Simulation summary

Cs₂ZrI₆O₁₈ [R3̄] by r2SCAN meta-GGA => conduction-band Fröhlich electron–phonon coupling constant 7.43, Frohlich coupling strength for holes 7.00, mean LO phonon frequency ω_LO 38 meV
InAuPtPd [Pmmm] by PBEsol+SOC => phonon cutoff energy 23 meV
CoCs₂O₃ [Cmce], at 300 kelvin by r2SCAN+U => lattice thermal conductivity (κ_l) along [100] 1.7 W/(m K), b-axis lattice thermal conductivity 0.71 W/(m K), phonon thermal conductivity parallel to c 0.81 W/(m K)
MgCaSrSbAs [Cmc2₁] by r2SCAN+rVV10 => formation energy from the elements -1.20 eV per atom